| compound | space group | functional | remark | result |
|---|---|---|---|---|
| Zr2RuPtSb2 | I-42d | r2SCAN + spin-orbit coupling | The undoped crystal's own electrons and holes change the coefficient by 10 μV/K or more up to 10¹⁸ per cm³ at 900 K, and the second set's often at heavier doping and lower temperature too. Those values hang on the gap, and on giving electrons and holes the same relaxation time. HSE06 gives these bands a gap of 1.59 eV | undoped Seebeck coefficient (600 K) 185 μV/K |
| hexagonal MoTe2 | P-6m2 | r2SCAN + spin-orbit coupling | The undoped crystal's own electrons and holes change the coefficient by 10 μV/K or more up to 10¹⁹ per cm³ at 900 K, and the second set's often at heavier doping and lower temperature too. Those values hang on the gap, and on giving electrons and holes the same relaxation time. r2SCAN usually makes a gap too narrow. HSE06 gives these bands a gap of 1.17 eV | undoped Seebeck coefficient (c, 600 K) -849 μV/K; undoped Seebeck coefficient (c, 900 K) -645 μV/K |